First-principles data

Calculations on an O atom (bonded to 1 In, 1 Ga and 1 Zn; 1.78 Å from the defect) at interstitial H (charge -1; as a hydroxyl; nearest metals Zn at 2.4 Å, Ga at 2.7 Å, In at 2.8 Å, In at 2.9 Å and Zn at 3.3 Å) in amorphous InGaZnO4 with r2SCAN (remark: such values missed their lab check; a learned potential made the glass; metals trap two of the electrons, and in HSE06 such forms are almost never as stable as charge +1; includes a lasting rearrangement of the glass) yield a quadrupole coupling C_Q of ¹⁷O of -3.63 MHz and a field-gradient asymmetry η of 0.60.
With r²SCAN+rVV10, we obtain for the originally bare (0001) face of alpha-Al2O3 with 0.7 oxygen atoms removed per square nanometer and 2 Br put in place of each (A = 1.37 nm² per surface cell) a shift of the vacuum level from the unmodified surface (against the potential deep in the slab) of 1.27 eV.